Computed values

As₁₆S₁₇ in P2; hybrid DFT (HSE06); theoretical direct gap E_g^dir 2.96 eV; density 2.60 g/cm^3; signed distance to the hull of all other phases (positive above) 8 meV/atom
Ta₃W₆Mo in P4/mmm; DFT (r2SCAN); atomic volume 16.4 Å³/atom
ScAlCO in P6₃mc; DFT (r2SCAN); K_0 185 GPa
FePS in P2₁/c; DFT (r2SCAN); density 5.06 g/cm^3; signed distance to the hull of all other phases (positive above) 37 meV/atom; cohesion energy 4.13 eV/atom; vs measured: density = 4.84 g/cm³ (arsenopyrite type, 298 K, X-ray density)
Ta₃Te₂ (001) surface in I4/mmm; rev-vdW-DF2; work function φ 3.95 eV
Rh₃Sb₂ in P6̄m2; DFT (r2SCAN); K_0 153 GPa
W₃Si₄ in I4/mmm; DFT (r2SCAN); average energy of a set of vacancies 2.63 eV
BaBe₂N₂ in I4/mcm; hybrid DFT (HSE06); theoretical direct gap E_g^dir 2.39 eV
Fe₅Sn₇ (211) surface in I4mm; DFT (r2SCAN); surface energy γ 0.83 J m⁻²
KPt₅ (112̄0) surface in P6/mmm; DFT (r2SCAN); surface energy γ 1.33 J m⁻²
SrSc4Pt5 in P4/mmm; DFT (r2SCAN); modulus of rigidity 44 GPa; Young's modulus 119 GPa
Ga₂Se₅ in C2/m; r2SCAN+D4; density 5.05 g/cm^3; signed distance to the hull of all other phases (positive above) 36 meV/atom
CsK₄Bi₄ in C2/m; r2SCAN+rVV10; formation energy per atom -0.48 eV/atom
RaMn2P2 in I4/mmm; DFT (r2SCAN); density 5.94 g/cm^3; signed distance to the hull of all other phases (positive above) -243 meV/atom; cohesion energy 3.94 eV/atom
YZr₄N₄ in Cm; r2SCAN+rVV10; theoretical band gap E_g 0.00 eV
RhZn₈Si₇Sb₁₆ (105) surface in I4̄; DFT (r2SCAN); surface energy γ 0.63 J m⁻²